[DFT-r2SCAN] Ba1 N2 Zr1 in P4/nmm, (1 0 1) surface plane, top layer Ba, then N: change in distance of the outermost Ba atoms from the slab midplane on relaxation = -0.23 Å
[r2SCAN+rVV10] C11H10Cl2CuIN2S2 in P-1, (1 0 0) surface plane, top layer H (out of CH), then S (out of CS), C (out of CH), H (out of CH), H, C, S, C (out of CS), C, C (out of CH) and H: change in distance of the outermost H atoms from the slab midplane on relaxation = 0.00 Å
[DFT-r2SCAN] Pt1 S1 Sn1 in Pca2_1, (0 1 0) surface plane, top layer S, then Pt: change in distance of the outermost S atoms from the slab midplane on relaxation = -0.06 Å
[DFT-r2SCAN] defect chalcopyrite zinc gallium selenide, (1 0 0) surface plane, top layer half a layer of Se, then ZnGa2: change in distance of the outermost Se atoms from the slab midplane on relaxation = 0.10 Å
[DFT-r2SCAN] NiGe (nickel germanide) in P6_3/mmc, (10-11) surface plane, top layer half a layer of Ni, then Ge: change in distance of the outermost Ni atoms from the slab midplane on relaxation = -2.15 Å
[DFT-r2SCAN] Ag1 Cu1 F8 Ni2 in Cmmm, (0 0 1) surface plane, top layer half a layer of AgF2, then Ni: change in distance of the outermost F atoms from the slab midplane on relaxation = -0.23 Å, change in distance of the outermost Ag atoms from the slab midplane on relaxation = 0.08 Å
[DFT-r2SCAN] MgIrP in P21/c, (100) surface, ending in MgP over Ir: change in distance of the outermost Mg atoms from the slab midplane on relaxation = -0.12 Å, change in distance of the outermost P atoms from the slab midplane on relaxation = 0.07 Å
[DFT-r2SCAN] ScTiCu4In2 in P4/mmm, (101) surface, ending in half a plane of In over Cu: change in distance of the outermost In atoms from the slab midplane on relaxation = -0.20 Å
[DFT-r2SCAN] kieserite-type ZnSeO4·H2O, (0 1 0) surface plane, top layer 2 O, then 2 H: change in distance of the outermost O atoms from the slab midplane on relaxation = -0.09 Å
[r2SCAN+rVV10] In1 S3 Sb1 in Pnma, (1 0 2) surface plane, top layer S, then InSbS: change in distance of the outermost S atoms from the slab midplane on relaxation = -0.08 Å
[r2SCAN+rVV10] HfZrSe4 in C2/m, (100) surface, ending in 2 Se over HfZr: change in distance of the outermost Se atoms from the slab midplane on relaxation = 0.01 Å
[r2SCAN+U] Ba1 Ni1 O5 Pr2 in Immm, (0 1 1) surface plane, top layer half a layer of Ba, then O: change in distance of the outermost Ba atoms from the slab midplane on relaxation = -0.37 Å